Computed values

1. Cu2ZnSiSe4 in Pmn21, Ge substituting for Cu, 1 in 8: r2SCAN (remark: doubtful: the cells may differ in a second way, such as a distortion that only some of them made, so their differences needn't come from the stated change) average distance from the dopant site to its 4 nearest neighbors 2.661 Å
2. AuCuIn2Te4 in #121, substitutional Tl on the In site, sublattice concentration 1/8: r2SCAN (remark: doubtful: the k-mesh, or the interpolation on it, may be too coarse) average distance from the dopant site to its 4 nearest neighbors 2.925 Å